Calculations on Ta(110) [Im-3m]/InSb(110) [F-43m] with r2SCAN+rVV10 yield a minimum distance across the interface d_min of 2.79 Å and an interfacial dipole of 0.97 eV.
With r2SCAN+rVV10, we obtain for RbLuSe2(10-14) [R-3m]/CoSb3(110) [Im-3] a minimum distance across the interface d_min of 2.33 Å.
With r2SCAN+rVV10 with HSE06 band edges, we obtain for the Ti3AlC2(0001) [P63/mmc]/TiO2(112) [I41/amd] contact (remark: this method failed a lab check: a barrier's change between two metals on one substrate) an electron injection barrier of 0.17 eV and a hole injection barrier of 3.42 eV.
With r2SCAN+rVV10, we obtain for Ag2F(01-11) [P-3m1]/TiAl3(101) [I4/mmm] a work of interfacial separation of 2.82 J/m2, a minimum distance across the interface d_min of 1.76 Å and a ΔΦ (Ag2F relative to TiAl3) of 0.29 eV.
With r2SCAN+rVV10, we obtain for SrMg(111) [Pm-3m]/PtTe2(0001) [P-3m1] a work of interfacial separation of 1.43 J/m2, a minimum distance across the interface d_min of 2.76 Å and a ΔΦ (SrMg relative to PtTe2) of -1.32 eV.
With r2SCAN+rVV10, we obtain for Co(111) [Fm-3m]/Ti5Si3(0001) [P63/mcm] a work of interfacial separation of 4.29 J/m2, a minimum distance across the interface d_min of 2.27 Å and a ΔΦ (Co relative to Ti5Si3) of 0.77 eV.
With r2SCAN+rVV10, we obtain for Pb(111) on BaF2(111) (fluorite structure) an interfacial separation of 2.93 Å.
With r²SCAN, we obtain for Sn substituting for Si at the WSi2(110)/Si(001) interface (1.12×10¹⁴/cm²) (remark: an idealized interface; this method failed its lab check) an energy on the substitutional site in the interior of Si relative to the main interface site of 0.48 eV, an E(Si site, 7th Si atomic layer) − E(main interface site) of 0.44 eV, a relative energy (Si site in the 3rd Si atomic layer vs. main interface site) of 0.24 eV, an energy at the substitutional site in the second Si atomic layer relative to the main interface site of 0.14 eV, a ΔE vs. main interface site (Si site, WSi2 atomic layer 1) of 0.23 eV and an E(Si site, 1st atomic layer of Si) − E(main interface site) of 0.00 eV.